compound & symmetry & case & theory & combined contribution of all hafnium atoms to the net spin magnetisation [electrons] & combined contribution of all indium atoms to the net spin magnetisation [electrons] & combined contribution of all niobium atoms to the net spin magnetisation [electrons] & combined contribution of all oxygen atoms to the net spin magnetisation [electrons] \\
\hline
monoclinic HfO2 & P21/c & In at the Hf position complexed with Nb at the Hf position, q = +1, S = 1/2, approximately C1 symmetry & DD-PBE0 on HSE06 geometries & -0.03 & 0.00 & 0.00 & 1.03 \\